According to r2SCAN+U, K3MoO4 (Pmn21) has an electron density-of-states effective mass of 0.48 m0, an effective density of states in the conduction band at 300 K of 8.4e+18 cm^-3, a splitting between the lowest CB and the next like-spin CB of 0.99 eV, a separation between the spin-up and spin-down conduction band minima of 0.23 eV, a hole eff. mass of 13 m0 and a hole density-of-states effective mass of 9.8 m0.

According to r2SCAN+rVV10, CsY(SeO3)Cl2 (P21/c) has an electron density-of-states effective mass of 8.5 m0, an effective density of states in the conduction band at 300 K of 6.2e+20 cm^-3, a gap to the next-higher conduction band of 0.00 eV, a hole eff. mass of 11 m0, a hole density-of-states effective mass of 13 m0 and an effective valence band density of states (300 K) of 1.2e+21 cm^-3.

At the r2SCAN+rVV10 level, Al(OH)2At·2H2O (C2/c) shows an electron density-of-states effective mass of 0.34 m0, an effective density of states in the conduction band at 300 K of 5e+18 cm^-3, a gap to the next-higher conduction band of 1.96 eV, a hole eff. mass of 6.2 m0, a hole density-of-states effective mass of 11 m0 and an effective valence band density of states (300 K) of 9.7e+20 cm^-3.

At the r2SCAN+rVV10 level, NaCa2InCl8 (P2/m) shows an electron density-of-states effective mass of 1.5 m0, an effective density of states in the conduction band at 300 K of 4.6e+19 cm^-3, a gap to the next-higher conduction band of 2.21 eV, a hole eff. mass of 6.9 m0, a hole density-of-states effective mass of 7.0 m0 and an effective valence band density of states (300 K) of 4.7e+20 cm^-3.

At the r2SCAN+rVV10 level, K3Y2US6 (C2/m) shows an electron density-of-states effective mass of 0.75 m0, an effective density of states in the conduction band at 300 K of 1.6e+19 cm^-3, a splitting between the lowest CB and the next like-spin CB of 0.45 eV, a separation between the spin-up and spin-down conduction band minima of 0.17 eV, a hole eff. mass of 12 m0 and a hole density-of-states effective mass of 8.4 m0.

According to r2SCAN, RbKRhF6 (P3m1) has an electron density-of-states effective mass of 12 m0, an effective density of states in the conduction band at 300 K of 9.9e+20 cm^-3, a splitting between the lowest CB and the next like-spin CB of 2.18 eV, a hole eff. mass of 15 m0, a hole density-of-states effective mass of 18 m0 and an effective valence band density of states (300 K) of 1.9e+21 cm^-3.

At the r2SCAN+rVV10 level, RbNdSnBr6 (P312) shows an electron density-of-states effective mass of 3.9 m0, an effective density of states in the conduction band at 300 K of 2e+20 cm^-3, a gap to the next-higher conduction band of 0.08 eV, a hole eff. mass of 4.6 m0, a hole density-of-states effective mass of 5.3 m0 and an effective valence band density of states (300 K) of 3.1e+20 cm^-3.

At the r2SCAN level, KHg2RhF8 (P2/m) shows an electron density-of-states effective mass of 0.73 m0, an effective density of states in the conduction band at 300 K of 1.6e+19 cm^-3, a gap to the next-higher conduction band of 1.41 eV, a hole eff. mass of 10 m0, a hole density-of-states effective mass of 14 m0 and an effective valence band density of states (300 K) of 1.3e+21 cm^-3.

According to r2SCAN+U+rVV10, Fe2OsBr8 (C2/m) has an electron density-of-states effective mass of 4.5 m0, an effective density of states in the conduction band at 300 K of 2.4e+20 cm^-3, a splitting between the lowest CB and the next like-spin CB of 0.16 eV, a separation between the spin-up and spin-down conduction band minima of 1.49 eV, a hole eff. mass of 3.8 m0 and a hole density-of-states effective mass of 6.0 m0.

According to r2SCAN+rVV10, K4HgAs2 (R-3m) has an electron density-of-states effective mass of 0.28 m0, an effective density of states in the conduction band at 300 K of 3.8e+18 cm^-3, a gap to the next-higher conduction band of 1.75 eV, a hole eff. mass of 3.6 m0, a hole density-of-states effective mass of 8.8 m0 and an effective valence band density of states (300 K) of 6.6e+20 cm^-3.

According to r2SCAN+rVV10, FrLiCdSe2 (I-4m2) has an electron density-of-states effective mass of 0.19 m0, an effective density of states in the conduction band at 300 K of 2.1e+18 cm^-3, a gap to the next-higher conduction band of 1.68 eV, a hole eff. mass of 1.4 m0, a hole density-of-states effective mass of 1.5 m0 and an effective valence band density of states (300 K) of 4.7e+19 cm^-3.

According to r2SCAN+U, FeGeSbO6 (P-31c) has an electron density-of-states effective mass of 19 m0, an effective density of states in the conduction band at 300 K of 2.1e+21 cm^-3, a splitting between the lowest CB and the next like-spin CB of 0.00 eV, a hole eff. mass of 3.2 m0, a hole density-of-states effective mass of 7.9 m0 and an effective valence band density of states (300 K) of 5.6e+20 cm^-3.

At the r2SCAN+rVV10 level, Cs6H5I (C2/m) shows an electron density-of-states effective mass of 2.2 m0, an effective density of states in the conduction band at 300 K of 8.1e+19 cm^-3, a gap to the next-higher conduction band of 0.12 eV, a hole eff. mass of 2.5 m0, a hole density-of-states effective mass of 4.0 m0 and an effective valence band density of states (300 K) of 2e+20 cm^-3.

At the r2SCAN+rVV10 level, Cs5Br4Cl (Immm) shows an electron density-of-states effective mass of 0.39 m0, an effective density of states in the conduction band at 300 K of 6e+18 cm^-3, a gap to the next-higher conduction band of 0.57 eV, a hole eff. mass of 3.0 m0, a hole density-of-states effective mass of 13 m0 and an effective valence band density of states (300 K) of 1.2e+21 cm^-3.

According to r2SCAN+rVV10, RaLa2MnS5 (I4/mcm) has an electron density-of-states effective mass of 0.61 m0, an effective density of states in the conduction band at 300 K of 1.2e+19 cm^-3, a splitting between the lowest CB and the next like-spin CB of 0.35 eV, a hole eff. mass of 2.4 m0, a hole density-of-states effective mass of 5.9 m0 and an effective valence band density of states (300 K) of 3.6e+20 cm^-3.

According to r2SCAN, Cu3CdTi4O12 (Im-3) has an electron density-of-states effective mass of 5.7 m0, an effective density of states in the conduction band at 300 K of 3.4e+20 cm^-3, a splitting between the lowest CB and the next like-spin CB of 0.04 eV, a hole eff. mass of 2.8 m0, a hole density-of-states effective mass of 6.0 m0 and an effective valence band density of states (300 K) of 3.7e+20 cm^-3.